Formula	Method	Remark	Electronic reaction energy [eV]	Reaction free energy with each gas at 1 bar (200 °C) [eV]	Reaction free energy with each gas at 1 bar (300 °C) [eV]	Reaction free energy with each gas at 1 bar (400 °C) [eV]
reaction Mo(C6H6)(CO)3(g) + O3(g) → Mo(s) + C6H6(g) + 3 CO2(g)	r²SCAN+rVV10//rev-vdW-DF2	this method missed its lab check, putting depositions too far uphill	-9.03	-10.10	-10.33	-10.56
reaction NbBr5(g) + 13/8 Si2H6(g) → NbSi2(s) + 5/4 SiBr4(g) + 39/8 H2(g)	rev-vdW-DF2	this method missed its lab check, putting depositions too far uphill	-2.30	-4.01	-4.33	-4.65
reaction 1/2 [RuCl2(CO)3]2(g) + HCOOH(g) → Ru(s) + CO2(g) + 3 CO(g) + 2 HCl(g)	RPBE//rev-vdW-DF2	this method missed its lab check, putting depositions too far uphill	2.52	-0.88	-1.50	-2.12
reaction 1/2 [RhCl(PF3)2]2(g) + 1/4 CH3OH(g) → Rh(s) + 2 PF3(g) + 1/4 CO(g) + HCl(g)	r²SCAN+rVV10//rev-vdW-DF2	this method missed its lab check, putting depositions too far uphill	2.07	-0.01	-0.39	-0.77
reaction 7 Al(CH3CH(CH2)CH3)3(g) + TiF4(g) → Al3Ti(s) + 4 Al(CH3CH(CH2)CH3)2F(g) + 13 CH3C(CH2)CH3(g) + 13/2 H2(g)	RPBE//rev-vdW-DF2	this method missed its lab check, putting depositions too far uphill	4.51	-8.42	-10.74	-13.05
reaction 5/3 WSi2(s) + W(CH3)6(g) → 10/3 SiC(s) + 8/3 WC(s) + 9 H2(g)	optB88-vdW//rev-vdW-DF2	this method missed its lab check, putting depositions too far uphill	-2.98	-8.64	-9.47	-10.31
the reaction MoF6(g) + 7/2 SiH3Cl(g) → MoSi2(s) + 3/2 SiF4(g) + 7/2 H2(g) + 7/2 HCl(g)	r²SCAN+rVV10//rev-vdW-DF2	this method missed its lab check, putting depositions too far uphill	-5.84	-7.94	-8.34	-8.76
deposition reaction Co(CO)4 + 2 SiHCl3 + 2 H2 → CoSi2 + 4 CO + 6 HCl (solid CoSi2, all other species gaseous)	rev-vdW-DF2	this method missed its lab check, putting depositions too far uphill	5.41	2.02	1.36	0.71